{"compound": "SrPd2GaAl", "space_group": "P4/nmm", "system": "(101) surface, ending in PdGa over PdAl", "method": "r2SCAN", "work function Φ [eV]": 4.37}